- Y2Rh2Au [P4/mbm, #127]: r²SCAN Y 4d orbital occupancy per atom 1.9, normalized first moment of the occupied Y 4d projected density of states about EF -2.79 eV, Rh 4d orbital occupancy per atom 8.5, normalized first moment of the occupied Rh 4d projected density of states about EF -2.39 eV, Au 5d orbital occupancy per atom 9.6, normalized first moment of the occupied Au 5d projected density of states about EF -4.84 eV
- Sc4InC2Sb [P-6m2, #187]: r²SCAN Sc 3d orbital occupancy per atom 1.7, In 5s orbital occupancy per atom 1.3, normalized first moment of the occupied In 5s projected density of states about EF -4.97 eV, In 5p orbital occupancy per atom 2.4, normalized first moment of the occupied In 5p projected density of states about EF -1.91 eV, C 2p orbital occupancy per atom 3.5
- HfZr2In [P4/mmm]: r²SCAN In 5p orbital occupancy per atom 2.3, normalized first moment of the occupied In 5p projected density of states about EF -2.70 eV
- CrPt9Sb2 [P4/mmm, #123]: r²SCAN Cr 3d orbital occupancy per atom 4.9, normalized first moment of the occupied Cr 3d projected density of states about EF -1.74 eV, Pt 5d orbital occupancy per atom 9.0, normalized first moment of the occupied Pt 5d projected density of states about EF -3.56 eV, Sb 5s orbital occupancy per atom 1.7, normalized first moment of the occupied Sb 5s projected density of states about EF -10.40 eV
- NiPtCuSn [Pmmm]: r²SCAN Ni 3d orbital occupancy per atom 8.9, normalized first moment of the occupied Ni 3d projected density of states about EF -1.76 eV, Pt 5d orbital occupancy per atom 9.1, normalized first moment of the occupied Pt 5d projected density of states about EF -3.87 eV, Cu 3d orbital occupancy per atom 9.7, normalized first moment of the occupied Cu 3d projected density of states about EF -3.16 eV
- manganese(II) selenate (MnSeO4) [Pmn2_1, #31]: r²SCAN+U Mn 3d orbital occupancy per atom 5.1, DOS-weighted average of E − E_VBM over occupied Mn 3d states -1.92 eV, Se 4p orbital occupancy per atom 1.4, DOS-weighted average of E − E_VBM over occupied Se 4p states -6.40 eV, O 2p orbital occupancy per atom 4.9, DOS-weighted average of E − E_VBM over occupied O 2p states -3.34 eV
- RbMgCoCl5 [C2/c, #15]: r²SCAN+U+rVV10 Rb 4p orbital occupancy per atom 6.0, DOS-weighted average of E − E_VBM over occupied Rb 4p states -8.37 eV, Co 3d orbital occupancy per atom 7.2, DOS-weighted average of E − E_VBM over occupied Co 3d states -2.70 eV, Cl 3p orbital occupancy per atom 5.7, DOS-weighted average of E − E_VBM over occupied Cl 3p states -1.57 eV
- Nb2NiS4 [Pnnm, #58]: r²SCAN Ni 3d orbital occupancy per atom 8.6, normalized first moment of the occupied Ni 3d projected density of states about EF -2.89 eV, Nb 4d orbital occupancy per atom 4.2, normalized first moment of the occupied Nb 4d projected density of states about EF -3.45 eV, S 3p orbital occupancy per atom 4.5, normalized first moment of the occupied S 3p projected density of states about EF -4.49 eV
- SbSF [Pnma, #62]: r²SCAN+rVV10 Sb 5s orbital occupancy per atom 1.8, DOS-weighted average of E − E_VBM over occupied Sb 5s states -7.32 eV, Sb 5p orbital occupancy per atom 1.7, DOS-weighted average of E − E_VBM over occupied Sb 5p states -3.53 eV, S 3p orbital occupancy per atom 4.5, DOS-weighted average of E − E_VBM over occupied S 3p states -2.45 eV
- HfRuSn [Pnma]: r²SCAN Sn 5p orbital occupancy per atom 2.9, normalized first moment of the occupied Sn 5p projected density of states about EF -3.55 eV
- BaCrWO6 [C2, #5]: r²SCAN+U Ba 5p orbital occupancy per atom 5.9, DOS-weighted average of E − E_VBM over occupied Ba 5p states -10.79 eV, Cr 3d orbital occupancy per atom 3.9, DOS-weighted average of E − E_VBM over occupied Cr 3d states -3.00 eV, W 5d orbital occupancy per atom 2.9, DOS-weighted average of E − E_VBM over occupied W 5d states -4.84 eV
- Y2TaIr3 [P6_3/mmc, #194]: r²SCAN Y 4d orbital occupancy per atom 2.1, normalized first moment of the occupied Y 4d projected density of states about EF -2.72 eV, Ta 5d orbital occupancy per atom 3.9, normalized first moment of the occupied Ta 5d projected density of states about EF -2.94 eV, Ir 5d orbital occupancy per atom 7.9, normalized first moment of the occupied Ir 5d projected density of states about EF -3.16 eV